First-principles data

Formula, Space group, Method, Remark, Result
TlFeB₂O₆, "R3̄, No. 148", GGA-PBEsol, not the ground state, stiffness matrix element C33 171.0 GPa; stiffness matrix element C44 53.58 GPa; largest local magnetic moment (spin contribution) 3.945 Bohr magnetons; polycrystalline Poisson's ratio ν (Hill average) 0.321; longitudinal sound velocity vl (polycrystalline) 6.225 km/s; aggregate shear-wave velocity VS 3.195 km/s
NaLiSeO4, I-4, GGA-PBEsol, -, stiffness matrix element C33 35.10 GPa; stiffness matrix element C44 11.76 GPa; polycrystalline Poisson's ratio ν (Hill average) 0.356; longitudinal sound velocity vl (polycrystalline) 4.127 km/s; aggregate shear-wave velocity VS 1.951 km/s; Debye temperature from elastic wave velocities 265.0 K
Sc₂HfInC, "P4/mmm, No. 123", GGA-PBEsol, -, stiffness matrix element C33 307.5 GPa; stiffness matrix element C44 87.17 GPa; polycrystalline Poisson's ratio ν (Hill average) 0.189; longitudinal sound velocity vl (polycrystalline) 5.840 km/s; aggregate shear-wave velocity VS 3.616 km/s; Debye temperature from elastic wave velocities 452.9 K
YPd₅Sb, "P4/mmm, No. 123", GGA-PBEsol, -, stiffness matrix element C33 197.6 GPa; stiffness matrix element C44 68.27 GPa; polycrystalline Poisson's ratio ν (Hill average) 0.345; longitudinal sound velocity vl (polycrystalline) 4.603 km/s; aggregate shear-wave velocity VS 2.239 km/s; Debye temperature from elastic wave velocities 288.0 K
CdPbAs₂, "P4̄m2, No. 115", LDA, -, stiffness matrix element C33 69.04 GPa; stiffness matrix element C44 27.34 GPa; polycrystalline Poisson's ratio ν (Hill average) 0.342; longitudinal sound velocity vl (polycrystalline) 3.428 km/s; aggregate shear-wave velocity VS 1.679 km/s; Debye temperature from elastic wave velocities 184.1 K
ZrP₂O₆F₂, "P3̄m1, No. 164", rVV10, -, stiffness matrix element C33 17.29 GPa; stiffness matrix element C44 26.66 GPa; polycrystalline Poisson's ratio ν (Hill average) 0.192
In₅As₂Sb₃, "R3̄m, No. 166", r²SCAN, -, stiffness matrix element C33 80.31 GPa; stiffness matrix element C44 32.00 GPa; polycrystalline Poisson's ratio ν (Hill average) 0.330; longitudinal sound velocity vl (polycrystalline) 3.628 km/s; aggregate shear-wave velocity VS 1.828 km/s; Debye temperature from elastic wave velocities 205.8 K
BaCaBO3F, P-6, LDA, -, stiffness matrix element C33 217.6 GPa; stiffness matrix element C44 28.29 GPa; polycrystalline Poisson's ratio ν (Hill average) 0.329; longitudinal sound velocity vl (polycrystalline) 5.705 km/s; aggregate shear-wave velocity VS 2.879 km/s; Debye temperature from elastic wave velocities 398.9 K
Zn₃Ru, "P6₃/mmc, No. 194", GGA-PBEsol, -, stiffness matrix element C33 269.7 GPa; stiffness matrix element C44 41.02 GPa; polycrystalline Poisson's ratio ν (Hill average) 0.340; longitudinal sound velocity vl (polycrystalline) 4.991 km/s; aggregate shear-wave velocity VS 2.458 km/s; Debye temperature from elastic wave velocities 347.3 K
RbNaBr₂, "R3̄m, No. 166", BEEF-vdW, -, stiffness matrix element C33 25.92 GPa; stiffness matrix element C44 10.95 GPa; polycrystalline Poisson's ratio ν (Hill average) 0.272; longitudinal sound velocity vl (polycrystalline) 2.866 km/s; aggregate shear-wave velocity VS 1.604 km/s; Debye temperature from elastic wave velocities 162.0 K
SrPd₂GaP, "I4mm, No. 107", HSE06, -, stiffness matrix element C33 128.5 GPa; stiffness matrix element C44 43.41 GPa; polycrystalline Poisson's ratio ν (Hill average) 0.346; longitudinal sound velocity vl (polycrystalline) 4.289 km/s; aggregate shear-wave velocity VS 2.079 km/s; Debye temperature from elastic wave velocities 261.0 K
NbNi₆Sn, "P4/mmm, No. 123", HSE06, -, stiffness matrix element C33 283.7 GPa; stiffness matrix element C44 96.40 GPa; polycrystalline Poisson's ratio ν (Hill average) 0.308; longitudinal sound velocity vl (polycrystalline) 5.769 km/s; aggregate shear-wave velocity VS 3.037 km/s; Debye temperature from elastic wave velocities 438.8 K
CdIn2SnO6, R-3, r²SCAN, -, stiffness matrix element C33 201.2 GPa; stiffness matrix element C44 50.52 GPa; polycrystalline Poisson's ratio ν (Hill average) 0.312; longitudinal sound velocity vl (polycrystalline) 5.700 km/s; aggregate shear-wave velocity VS 2.980 km/s; Debye temperature from elastic wave velocities 417.1 K
ScPt2In, P4/mmm, HSE06, -, stiffness matrix element C33 251.4 GPa; stiffness matrix element C44 63.75 GPa; polycrystalline Poisson's ratio ν (Hill average) 0.340
mercury(II) cyanamide, "I4̄2d, No. 122", GGA-PBEsol, -, stiffness matrix element C33 162.9 GPa; stiffness matrix element C44 8.12 GPa; polycrystalline Poisson's ratio ν (Hill average) 0.348
Zr₄InAl, "P6̄m2, No. 187", HSE06, -, stiffness matrix element C33 197.0 GPa; stiffness matrix element C44 60.17 GPa; polycrystalline Poisson's ratio ν (Hill average) 0.281; longitudinal sound velocity vl (polycrystalline) 5.242 km/s; aggregate shear-wave velocity VS 2.894 km/s; Debye temperature from elastic wave velocities 345.7 K
SrAg3Ga, I4mm, r²SCAN, -, stiffness matrix element C33 73.50 GPa; stiffness matrix element C44 13.53 GPa; polycrystalline Poisson's ratio ν (Hill average) 0.427; longitudinal sound velocity vl (polycrystalline) 3.249 km/s; aggregate shear-wave velocity VS 1.163 km/s; Debye temperature from elastic wave velocities 138.9 K
La₂YSnN, "P4/mmm, No. 123", GGA-PBEsol, -, "stiffness matrix element C33 156.0 GPa; stiffness matrix element C44 53.02 GPa; Drude plasma energy ħω_p averaged over directions 4.006 eV; bare in-plane plasma frequency ωp,ab 3.985 eV; ωp ∥ c 4.050 eV; product of resistivity and electron mean free path, averaged over directions 14.70 10⁻¹⁶ Ω m²"
Ti₃S₂Se₄, "P3̄m1, No. 164", LDA, -, stiffness matrix element C33 73.56 GPa; stiffness matrix element C44 24.67 GPa; polycrystalline Poisson's ratio ν (Hill average) 0.223
RbMgInCl₆, "P312, No. 149", GGA-PBEsol, -, stiffness matrix element C33 17.77 GPa; stiffness matrix element C44 6.92 GPa; polycrystalline Poisson's ratio ν (Hill average) 0.309; longitudinal sound velocity vl (polycrystalline) 3.190 km/s; aggregate shear-wave velocity VS 1.676 km/s; Debye temperature from elastic wave velocities 180.0 K
HfPtPd₂, "P4/mmm, No. 123", HSE06, -, stiffness matrix element C33 317.5 GPa; stiffness matrix element C44 121.0 GPa; polycrystalline Poisson's ratio ν (Hill average) 0.287; longitudinal sound velocity vl (polycrystalline) 4.776 km/s; aggregate shear-wave velocity VS 2.611 km/s; Debye temperature from elastic wave velocities 345.0 K
Ti₂NbRh₃, "P4/mmm, No. 123", GGA-PBEsol, -, "stiffness matrix element C33 293.0 GPa; stiffness matrix element C44 80.13 GPa; Drude plasma energy ħω_p averaged over directions 4.776 eV; bare in-plane plasma frequency ωp,ab 5.118 eV; ωp ∥ c 4.004 eV; product of resistivity and electron mean free path, averaged over directions 8.448 10⁻¹⁶ Ω m²"
TiMoCu, "P4/nmm, No. 129", GGA-PBEsol, -, stiffness matrix element C33 310.3 GPa; stiffness matrix element C44 79.99 GPa; polycrystalline Poisson's ratio ν (Hill average) 0.300; longitudinal sound velocity vl (polycrystalline) 6.128 km/s; aggregate shear-wave velocity VS 3.278 km/s; Debye temperature from elastic wave velocities 450.3 K
titanium orthosilicate, "P6₃mc, No. 186", GGA-PBEsol, -, stiffness matrix element C33 160.7 GPa; stiffness matrix element C44 22.75 GPa; polycrystalline Poisson's ratio ν (Hill average) 0.397; longitudinal sound velocity vl (polycrystalline) 8.946 km/s; aggregate shear-wave velocity VS 3.696 km/s; Debye temperature from elastic wave velocities 454.7 K
Ti₄C, "I4₁/amd, No. 141", GGA-PBEsol, -, stiffness matrix element C33 214.9 GPa; stiffness matrix element C44 16.36 GPa; polycrystalline Poisson's ratio ν (Hill average) 0.376
Cd₃ZnSe₂Te₂, "P3m1, No. 156", GGA-PBEsol, -, stiffness matrix element C33 83.44 GPa; stiffness matrix element C44 13.73 GPa; polycrystalline Poisson's ratio ν (Hill average) 0.347; longitudinal sound velocity vl (polycrystalline) 3.486 km/s; aggregate shear-wave velocity VS 1.687 km/s; Debye temperature from elastic wave velocities 182.6 K
Mg₄GaSn, "P4/mmm, No. 123", GGA-PBEsol, -, "stiffness matrix element C33 76.54 GPa; stiffness matrix element C44 30.73 GPa; Drude plasma energy ħω_p averaged over directions 4.507 eV; bare in-plane plasma frequency ωp,ab 4.562 eV; ωp ∥ c 4.394 eV; product of resistivity and electron mean free path, averaged over directions 18.06 10⁻¹⁶ Ω m²"
ScCu₂Al₃, "P6/mmm, No. 191", HSE06, -, stiffness matrix element C33 224.5 GPa; stiffness matrix element C44 81.94 GPa; polycrystalline Poisson's ratio ν (Hill average) 0.203; longitudinal sound velocity vl (polycrystalline) 6.853 km/s; aggregate shear-wave velocity VS 4.184 km/s; Debye temperature from elastic wave velocities 548.2 K
TaNbPd, "P4/nmm, No. 129", GGA-PBEsol, -, "stiffness matrix element C33 302.9 GPa; stiffness matrix element C44 67.94 GPa; Drude plasma energy ħω_p averaged over directions 4.948 eV; bare in-plane plasma frequency ωp,ab 5.430 eV; ωp ∥ c 3.803 eV; product of resistivity and electron mean free path, averaged over directions 10.05 10⁻¹⁶ Ω m²"
LuBiV2O8, I-4, GGA-PBEsol, -, stiffness matrix element C33 205.2 GPa; stiffness matrix element C44 53.06 GPa; polycrystalline Poisson's ratio ν (Hill average) 0.332; longitudinal sound velocity vl (polycrystalline) 5.609 km/s; aggregate shear-wave velocity VS 2.811 km/s; Debye temperature from elastic wave velocities 411.1 K
HfTi₂ZrN₄, "P3m1, No. 156", GGA-PBEsol, -, stiffness matrix element C33 592.9 GPa; stiffness matrix element C44 96.59 GPa; polycrystalline Poisson's ratio ν (Hill average) 0.271; longitudinal sound velocity vl (polycrystalline) 7.539 km/s; aggregate shear-wave velocity VS 4.225 km/s; Debye temperature from elastic wave velocities 639.7 K
Mg2GeSiAs4, I-4, CAM-B3LYP, -, stiffness matrix element C33 87.15 GPa; stiffness matrix element C44 51.14 GPa; polycrystalline Poisson's ratio ν (Hill average) 0.262; longitudinal sound velocity vl (polycrystalline) 5.440 km/s; aggregate shear-wave velocity VS 3.090 km/s; Debye temperature from elastic wave velocities 354.7 K